{"formula": "monoclinic Au4Zn2Sn3", "sg": "C2/m", "xc": "r²SCAN", "imaginary dielectric function ε2 (interband only) at 3 eV": 10, "imaginary dielectric function ε2 (interband only) at 5 eV": 4.1}
{"formula": "tetragonal Ti2TaZn", "sg": "P4/mmm", "xc": "r²SCAN", "imaginary dielectric function ε2 (interband only) at 0.5 eV": 50, "imaginary dielectric function ε2 (interband only) at 0.75 eV": 40, "imaginary dielectric function ε2 (interband only) at 1 eV": 41, "imaginary dielectric function ε2 (interband only) at 1.25 eV": 31, "imaginary dielectric function ε2 (interband only) at 1.5 eV": 19, "imaginary dielectric function ε2 (interband only) at 2 eV": 21}
{"formula": "orthorhombic Sc4AsSe2", "sg": "Cmcm", "xc": "r²SCAN", "imaginary dielectric function ε2 (interband only) at 3 eV": 5.4, "imaginary dielectric function ε2 (interband only) at 5 eV": 7.6}
{"formula": "Sm2Pd2Pb", "sg": "P4/mbm", "xc": "r²SCAN", "imaginary dielectric function ε2 (interband only) at 3 eV": 16, "imaginary dielectric function ε2 (interband only) at 5 eV": 6.9}
{"formula": "Ti2Pt8Ge", "sg": "Immm", "xc": "r²SCAN", "imaginary dielectric function ε2 (interband only) at 3 eV": 25, "imaginary dielectric function ε2 (interband only) at 5 eV": 8.2}
{"formula": "orthorhombic Sc2PtGa3", "sg": "Pmm2", "xc": "r²SCAN", "imaginary dielectric function ε2 (interband only) at 3 eV": 13, "imaginary dielectric function ε2 (interband only) at 5 eV": 10}
{"formula": "orthorhombic Ba2NiRhBi4", "sg": "Amm2", "xc": "r²SCAN+rVV10", "imaginary dielectric function ε2 (interband only) at 3 eV": 9.4, "imaginary dielectric function ε2 (interband only) at 5 eV": 7.7}
{"formula": "rhombohedral Co2Ni3", "sg": "R-3m", "xc": "r²SCAN", "imaginary dielectric function ε2 (interband only) at 3 eV": 14, "imaginary dielectric function ε2 (interband only) at 5 eV": 4.1}
{"formula": "orthorhombic Sr2InAs2", "sg": "Cmc21", "xc": "r²SCAN+rVV10", "imaginary dielectric function ε2 (interband only) at 3 eV": 11, "imaginary dielectric function ε2 (interband only) at 5 eV": 7.5}
{"formula": "monoclinic Ca2Mn2N3", "sg": "C2/m", "xc": "r²SCAN", "imaginary dielectric function ε2 (interband only) at 0.5 eV": 0.01, "imaginary dielectric function ε2 (interband only) at 0.75 eV": 8.2, "imaginary dielectric function ε2 (interband only) at 1 eV": 17, "imaginary dielectric function ε2 (interband only) at 1.25 eV": 3.9, "imaginary dielectric function ε2 (interband only) at 1.5 eV": 5.0, "imaginary dielectric function ε2 (interband only) at 2 eV": 13}
{"formula": "BaSrCuGeSi2", "sg": "Fmmm", "xc": "r²SCAN", "imaginary dielectric function ε2 (interband only) at 3 eV": 12, "imaginary dielectric function ε2 (interband only) at 5 eV": 7.4}
{"formula": "tetragonal Ca2SbAs2", "sg": "P4/mbm", "xc": "r²SCAN+rVV10", "imaginary dielectric function ε2 (interband only) at 0.5 eV": 30, "imaginary dielectric function ε2 (interband only) at 0.75 eV": 34, "imaginary dielectric function ε2 (interband only) at 1 eV": 34, "imaginary dielectric function ε2 (interband only) at 1.25 eV": 44, "imaginary dielectric function ε2 (interband only) at 1.5 eV": 24, "imaginary dielectric function ε2 (interband only) at 2 eV": 17}
{"formula": "tetragonal ZrTaPd14", "sg": "P4/mmm", "xc": "r²SCAN", "imaginary dielectric function ε2 (interband only) at 0.5 eV": 66, "imaginary dielectric function ε2 (interband only) at 0.75 eV": 43, "imaginary dielectric function ε2 (interband only) at 1 eV": 30, "imaginary dielectric function ε2 (interband only) at 1.25 eV": 23, "imaginary dielectric function ε2 (interband only) at 1.5 eV": 23, "imaginary dielectric function ε2 (interband only) at 2 eV": 35}
{"formula": "tetragonal Ba2MgPt3Sn4", "sg": "P-4m2", "xc": "r²SCAN", "imaginary dielectric function ε2 (interband only) at 0.5 eV": 50, "imaginary dielectric function ε2 (interband only) at 0.75 eV": 31, "imaginary dielectric function ε2 (interband only) at 1 eV": 22, "imaginary dielectric function ε2 (interband only) at 1.25 eV": 19, "imaginary dielectric function ε2 (interband only) at 1.5 eV": 19, "imaginary dielectric function ε2 (interband only) at 2 eV": 12}
{"formula": "Sc3Sn7", "sg": "Cmmm", "xc": "r²SCAN", "imaginary dielectric function ε2 (interband only) at 3 eV": 16, "imaginary dielectric function ε2 (interband only) at 5 eV": 8.8}
{"formula": "monoclinic BaBi2", "sg": "P21/m", "xc": "r²SCAN+rVV10", "imaginary dielectric function ε2 (interband only) at 3 eV": 13, "imaginary dielectric function ε2 (interband only) at 5 eV": 5.4}
{"formula": "CaGe2", "sg": "P-3m1", "xc": "r²SCAN", "imaginary dielectric function ε2 (interband only) at 0.5 eV": 1.5, "imaginary dielectric function ε2 (interband only) at 0.75 eV": 0.90, "imaginary dielectric function ε2 (interband only) at 1 eV": 2.6, "imaginary dielectric function ε2 (interband only) at 1.25 eV": 4.7, "imaginary dielectric function ε2 (interband only) at 1.5 eV": 6.7, "imaginary dielectric function ε2 (interband only) at 2 eV": 13}
{"formula": "orthorhombic ZrWMo14", "sg": "Cmmm", "xc": "r²SCAN", "imaginary dielectric function ε2 (interband only) at 3 eV": 23, "imaginary dielectric function ε2 (interband only) at 5 eV": 18}
{"formula": "cubic ZrFe4Ag", "sg": "F-43m", "xc": "r²SCAN", "imaginary dielectric function ε2 (interband only) at 3 eV": 13, "imaginary dielectric function ε2 (interband only) at 5 eV": 7.8}
{"formula": "orthorhombic Cu4Au3In", "sg": "Pmma", "xc": "r²SCAN", "imaginary dielectric function ε2 (interband only) at 0.5 eV": 92, "imaginary dielectric function ε2 (interband only) at 0.75 eV": 50, "imaginary dielectric function ε2 (interband only) at 1 eV": 26, "imaginary dielectric function ε2 (interband only) at 1.25 eV": 16, "imaginary dielectric function ε2 (interband only) at 1.5 eV": 9.8, "imaginary dielectric function ε2 (interband only) at 2 eV": 8.0}
{"formula": "Ru2TiSi", "sg": "P4/mmm", "xc": "r²SCAN", "imaginary dielectric function ε2 (interband only) at 0.5 eV": 1.2, "imaginary dielectric function ε2 (interband only) at 0.75 eV": 2.7, "imaginary dielectric function ε2 (interband only) at 1 eV": 12, "imaginary dielectric function ε2 (interband only) at 1.25 eV": 25, "imaginary dielectric function ε2 (interband only) at 1.5 eV": 24, "imaginary dielectric function ε2 (interband only) at 2 eV": 22}
{"formula": "monoclinic V4W5", "sg": "C2/m", "xc": "r²SCAN", "imaginary dielectric function ε2 (interband only) at 3 eV": 21, "imaginary dielectric function ε2 (interband only) at 5 eV": 21}
{"formula": "tetragonal CaCuN", "sg": "P4/mmm", "xc": "r²SCAN", "imaginary dielectric function ε2 (interband only) at 3 eV": 6.0, "imaginary dielectric function ε2 (interband only) at 5 eV": 3.0}
{"formula": "trigonal La2Au6Zn", "sg": "P-3m1", "xc": "r²SCAN", "imaginary dielectric function ε2 (interband only) at 3 eV": 5.6, "imaginary dielectric function ε2 (interband only) at 5 eV": 7.8}
{"formula": "cubic MgAuSb", "sg": "F-43m", "xc": "r²SCAN", "imaginary dielectric function ε2 (interband only) at 3 eV": 20, "imaginary dielectric function ε2 (interband only) at 5 eV": 7.4}
{"formula": "CaNiSi", "sg": "P213", "xc": "r²SCAN", "imaginary dielectric function ε2 (interband only) at 0.5 eV": 29, "imaginary dielectric function ε2 (interband only) at 0.75 eV": 43, "imaginary dielectric function ε2 (interband only) at 1 eV": 42, "imaginary dielectric function ε2 (interband only) at 1.25 eV": 22, "imaginary dielectric function ε2 (interband only) at 1.5 eV": 27, "imaginary dielectric function ε2 (interband only) at 2 eV": 20}
{"formula": "orthorhombic La2Pd3Cu2", "sg": "Cmcm", "xc": "r²SCAN", "imaginary dielectric function ε2 (interband only) at 0.5 eV": 59, "imaginary dielectric function ε2 (interband only) at 0.75 eV": 51, "imaginary dielectric function ε2 (interband only) at 1 eV": 36, "imaginary dielectric function ε2 (interband only) at 1.25 eV": 21, "imaginary dielectric function ε2 (interband only) at 1.5 eV": 19, "imaginary dielectric function ε2 (interband only) at 2 eV": 15}
{"formula": "tetragonal Ir4PdIn5", "sg": "P4/mmm", "xc": "r²SCAN", "imaginary dielectric function ε2 (interband only) at 0.5 eV": 33, "imaginary dielectric function ε2 (interband only) at 0.75 eV": 28, "imaginary dielectric function ε2 (interband only) at 1 eV": 18, "imaginary dielectric function ε2 (interband only) at 1.25 eV": 17, "imaginary dielectric function ε2 (interband only) at 1.5 eV": 15, "imaginary dielectric function ε2 (interband only) at 2 eV": 12}
{"formula": "cubic Pd13S3", "sg": "Fd-3m", "xc": "r²SCAN", "imaginary dielectric function ε2 (interband only) at 3 eV": 14, "imaginary dielectric function ε2 (interband only) at 5 eV": 5.7}
{"formula": "tetragonal Ni4RhAl5", "sg": "P4/mmm", "xc": "r²SCAN", "imaginary dielectric function ε2 (interband only) at 0.5 eV": 54, "imaginary dielectric function ε2 (interband only) at 0.75 eV": 19, "imaginary dielectric function ε2 (interband only) at 1 eV": 15, "imaginary dielectric function ε2 (interband only) at 1.25 eV": 14, "imaginary dielectric function ε2 (interband only) at 1.5 eV": 8.6, "imaginary dielectric function ε2 (interband only) at 2 eV": 7.1}
{"formula": "tetragonal Zr2PdZn", "sg": "P4/mmm", "xc": "r²SCAN", "imaginary dielectric function ε2 (interband only) at 3 eV": 10, "imaginary dielectric function ε2 (interband only) at 5 eV": 8.4}
{"formula": "tetragonal Ti4NbSiSb2", "sg": "I4/mcm", "xc": "r²SCAN", "imaginary dielectric function ε2 (interband only) at 3 eV": 14, "imaginary dielectric function ε2 (interband only) at 5 eV": 10}